r²SCAN gives heavily doped GaAs (F-43m) with 3.12% substitution of As by Te ([Te] = 6.9×10²⁰ cm⁻³) (neutral dopants in a periodic supercell, undoped r2SCAN lattice parameters, without SOC) (remark: the same calculation in HSE06 missed its lab check; the sampled k-points may miss some valleys) an increase in the absorption threshold energy on adding the same number of electrons to the undoped host in jellium of 0.791 eV, a m*e,opt of the undoped host at matched carrier density with jellium compensation of 0.198 mₑ and an unscreened Drude plasma energy with the dopants replaced by jellium at the same free-electron density of 2.19 eV.